Computed values

1. Mn substituting for Ni at the (110) twin boundary in MnP-type NiSi, 1.47 solute atoms per nm²: RPBE (remark: not checked against measurements) segregation energy from the same sort of site in bulk NiSi (negative if bound) (most stable site) -0.07 eV